Calculated properties

crystal, theory, remark, calculated Tauc gap [eV]
melt-quenched amorphous As0.4Se0.6, r²SCAN with HSE06's shift, "a learned potential made the glass; this method failed a lab check: Tauc gap, between like materials", 1.57